{"formula": "Zn3NbMg2", "sg": "No. 123", "xc": "HSE06", "density of states within about 0.2 eV of the Fermi level [states/eV per atom]": 0.341, "shear modulus (Hill average) [GPa]": 37.32, "Young's modulus (Hill average) [GPa]": 95.90, "elastic constant C11 [GPa]": 144.9, "elastic constant C12 [GPa]": 33.91, "elastic constant C13 [GPa]": 58.28}